Calculated properties

Si(100)-(2×1), with one Cl on each dimer atom, surface Cl atom (bonded to Sn of the adsorbate; 0.3 Å below the adsorbate-free surface's top heavy atom) beside reacted Sn(NMe2)4 (split into C4H12Cl2N2Sn (with Cl2 from the slab, with no bond to the surface) and 2 × C2H6N (on Si)), coverage 0.85 per nm² | HSE06 ΔSCF on r2SCAN+rVV10 geometries (remark: its lab check passed, but had no case like this; other products may be lower) | BE(Cl 2p3/2) relative to E_vac of the surface prior to adsorption (single-line experimental calibration): 204.03 eV
amorphous Si4O5N2, one triplet O2 molecule, at one cell's lowest site, centred 2.97 Å from the nearest atom of the undisturbed glass, closest contact O to O 2.94 Å | r2SCAN on r2SCAN+rVV10 geometries (remark: not checked against measurements; a learned potential made the glass; the search can miss sites where the gas takes an electron or reacts) | binding energy of the dissolved species in the host (free gas as zero, negative if bound): -0.09 eV
ferroelectric LiNbO₃ (space group R3c, #161), substitutional Al on the Li site (Al_Li), with the pure elements as reservoirs | HSE06 (remark: not checked against measurements) | defect formation energy with E_F halfway between the VBM and CBM: -3.31 eV | defect charge state q (E_F at midgap): 2 e | formation energy (charge +2, Fermi level at VBM): -8.54 eV | formation energy (charge +1, Fermi level at VBM): -3.95 eV
CH₂ adsorption complex on clean Cu(111), coverage 1.14 per nm², intact | rev-vdW-DF2 (remark: the same calculation in r2SCAN+rVV10 missed its lab check) | adsorption energy E_ads (negative = exothermic): -3.31 eV
Ta (space group Im3̄m, #229), freestanding (110) thin film (t = 1.87 nm), 8 atomic layers, 300 K, current along [001] | RPBE on rescaled r2SCAN geometries (remark: not checked against measurements) | width-normalized ballistic conductance: 39.8 G₀/nm | Sharvin conductance per unit area: 1.63 ×10¹⁵ S/m² | ballistic conductance per area normalized to the bulk value: 0.936 | conductivity normalised by its bulk value at the same constant τ: 0.838
amorphous InGaZnO₄, O atom (bonded to 1 In and 2 Ga; 3.64 Å from the defect) at an O vacancy (charge +2; the missing O was bonded to 1 In, 2 Ga and 1 Zn; nearest metals Ga at 2.3 Å, In at 2.4 Å, Ga at 2.5 Å, Ga at 2.8 Å and Zn at 2.9 Å) | r2SCAN (remark: such values missed their lab check; a learned potential made the glass) | C_Q (e²qQ/h) of ¹⁷O: 5.08 MHz | η_Q: 0.50
substitutional N at the O site in a-InGaZnO with In:Ga:Zn = 1:2:1, at an O site originally bonded to Ga at 1.82 Å, Ga at 1.87 Å, In at 2.08 Å | HSE06 (relaxed in HSE06) (remark: a learned potential made the glass; not checked against measurements, and a related check on crystals missed; the RPA puts such levels lower in energy; one site in one model) | (1+/1-) transition level below the conduction band: 1.14 eV
α-LuAlB₄, r2SCAN structure, axes c < a < b | HSE06 | G/A (ballistic) across (111): 0.397 ×10¹⁵ S/m²
wurtzite ZnO with Mg on 66.7% of the cation sites, (0001) film at +2% biaxial strain, one quasi-random Mg32Zn16O48 cell | r2SCAN+rVV10 | Q_Bader(Mg), mean: 1.73 e | Q_Bader(Zn), mean: 1.27 e | Q_Bader(O), mean: -1.58 e
MgAl₂O₄ spinel, substitutional Be on the Al site (Be_Al) | r2SCAN | shortest Be–O separation, defect charge 0: 1.64 Å | Be dopant offset from the lattice site at q = 0: 0.34 Å
HF/a-HfO₂ (coverage 10.0 nm⁻², clean starting surface), removal of one surface atom as HfF4(g), 1.20 nm² cell | HSE06//r2SCAN+rVV10 (remark: not checked against measurements; a rebuilt layer, which a real surface needn't reach; an upper bound; one patch of a glass that a learned potential made) | removal energy at the easiest site found, with any ligands taken from the surface: 2.24 eV
a free-standing (001) film of 6 cation layers cut from tetragonal (P42/nmc) ZrO2, indexed on a 3.6 × 3.6 × 5.2 Å cell, with 2 HF taken up on each face per 26 Å² cell | LDA on r2SCAN+rVV10 geometries (remark: not checked against measurements) | energy of the uncleaved crystal above the bulk monoclinic phase (space group P21/c): 54.7 meV per cation
nickel silicide NiSi₂ (space group Fm3̄m, #225), freestanding (111) thin film (t = 1.86 nm), 18 atomic layers, both faces Si-terminated and cut 0.78 Å above the next Ni layer, 300 K, current along [10-1], by projection on atomic spheres | r2SCAN | proportion of the total ballistic conductance G_bal in atomic plane 7 from the top (a plane of silicon): 2.6 % | proportion of the total ballistic conductance G_bal in atomic plane 8 from the top (a plane of nickel): 10.8 % | proportion of the total ballistic conductance G_bal in atomic plane 9 from the top (a plane of silicon): 3.0 %
reaction Ni(CH3C(O)CC(CH3)O)(acac)* → Ni(acac)* + CH3C(O)CC(CH3)O* on Al/Ni-terminated NiAl(110), acac: acetylacetonate | optB88-vdW//rev-vdW-DF2 (remark: this method puts whole depositions too far uphill) | ΔE_rxn (species adsorbed separately): 0.18 eV
zirconium germanide Zr₅Ge₃ (space group P6₃/mcm, #193), r2SCAN structure | PBEsol + Boltzmann transport with a constant relaxation time (remark: the same calculation in r2SCAN missed its lab check on Hall coefficients for a constant mean free path) | ordinary low-field Hall coefficient R_H for B ∥ a at 295 K (negative for electrons): -0.045 ×10⁻¹⁰ m³/C | ordinary weak-field Hall coefficient at 295 K with the field along the c axis (negative for electron-like carriers): 13.2 ×10⁻¹⁰ m³/C | ordinary ⟨R_H⟩ (295 K, B → 0, orientation average): 4.37 ×10⁻¹⁰ m³/C
clean W(110), reaction [C5H7O2]* + HfCp2Cl2 → Cl* + [C5H7O2]Hf(C5H5)2Cl* (HfCp2Cl2 = dichlorobis(cyclopentadienyl)hafnium) at a full inhibitor layer of acetylacetone (enol) (bound by Hacac → C5H7O2* + ½ H2; 2.7 per nm²), 1.48 nm² cell | rev-vdW-DF2//r2SCAN+rVV10 (remark: not checked against measurements; an unconfirmed saddle) | transition-state energy referenced to the reactants at infinite separation: 1.80 eV | transition-state energy relative to the adsorbed state: 2.25 eV
gas-phase reaction AlCl2(O2CH) → AlCl2 + O2CH | ωB97M-V//PBE0-D3(BJ) (remark: not checked against measurements) | bond dissociation enthalpy, ΔH_298: 577.5 kJ/mol | reaction Gibbs energy, Δ_rG, at T = 298 K and p = 1 bar: 521 kJ/mol | reaction Gibbs energy, Δ_rG, at T = 500 K and p = 1 bar: 482 kJ/mol | reaction Gibbs energy, Δ_rG, at T = 700 K and p = 1 bar: 444 kJ/mol
slab model of the orthorhombic Pca21 ZrO₂ (100) surface (free-standing, 6 cation layers), polar axis c, 1×2 cell, bare, doped with 1 Ti for Zr per 51 Å² cell, dopants in the outermost cation layer | r2SCAN+rVV10 (remark: not checked against measurements) | ΔE_sol (host + rutile TiO₂ → doped host + monoclinic ZrO₂): -0.543 eV per Ti | change in the vacuum level difference across the slab relative to the undoped slab (surface closer to the dopants minus surface farther away): 0.85 eV
amorphous Ga₂O₃, O atom (bonded to 3 Ga; 3.99 Å from the defect) at an O vacancy holding one H (charge +1; as H on metal; the missing O was bonded to 3 Ga; nearest metals Ga at 1.8 Å, Ga at 1.8 Å, Ga at 2.6 Å, Ga at 3.1 Å and Ga at 3.4 Å) | r2SCAN (remark: not checked against measurements; a learned potential made the glass; without the cell's charged background, about 0.2 eV higher per unit of positive charge; with the core hole its sign may differ) | initial-state O 1s binding energy relative to the average for oxygen in the defect-free film: 0.27 eV | defect-induced initial-state shift in the O 1s binding energy of the same atom: 0.01 eV
lutetium platinum boride LuPt₂B (space group P6₂22, #180), r2SCAN structure | HSE06 | resistivity–mean free path product for transport along a, constant-λ approximation: 66.4 ×10⁻¹⁶ Ω m² | ρ₀λ product along c (constant mean free path approximation): 57.2 ×10⁻¹⁶ Ω m² | resistivity × mean free path (constant MFP, based on direction-averaged conductivity): 63.0 ×10⁻¹⁶ Ω m²
amorphous mixed oxide of indium, gallium and zinc in the atomic proportions 5:1:6, In atom (with a share of the trapped electrons; neighbours O at 2.10, 2.10 and 2.13 Å; nearest metal In at 2.86 Å; 1.85 Å from the defect) at an O vacancy (charge 0; the missing O was bonded to 2 In and 2 Zn; nearest metals Zn at 1.7 Å, In at 1.8 Å, In at 2.0 Å, Zn at 2.4 Å and Zn at 3.1 Å) | r2SCAN (remark: such values missed their lab check, which had only other elements; a learned potential made the glass) | ¹¹⁵In quadrupole coupling C_Q (eQV_zz/h): -79 MHz | η_Q: 0.72
amorphous SiO₂ film surface with an areal OH density of 4.1/nm², reaction O-[C4H12NSi]* + MoOCl4 → O-MoCl4(O[C4H12NSi])* at a full inhibitor layer of bis(dimethylamino)dimethylsilane (bound by SiMe2(NMe2)2 + H* → SiC4H12N* + C2H7N; 2.1 per nm²), 1.45 nm² cell | HSE06-D3(BJ)//r2SCAN+rVV10 (remark: not checked against measurements; its electronic state is in doubt; one patch of a glass that a learned potential made; the adsorbed precursor is ionized, so this holds only at about one per cell; the slab has a lower form) | transition-state energy relative to the adsorbed state: 2.25 eV
gaseous AlH2F⁻, doublet, anion of: fluorodihydridoaluminium | ωB97X-D3(BJ) | ZPE: 0.370 eV
InH₂ → InH + H (gas phase) | PBE0-D3(BJ)//ωB97X-D3(BJ) (remark: not checked against measurements) | bond dissociation energy D_0: 1.42 eV